Ba2Ti6O13 (C2/m) / r²SCAN+U / m*h,b 6.0 m_0 / hole effective mass at 3° from the a* axis 39 m_0
Er₄O₃Br₄ (Pmm2, no. 25) / r²SCAN+rVV10 / m*h,b 3.1 m_0 / effective mass of holes in the a direction 3.3 m_0 / hole eff. mass (c direction) 15 m_0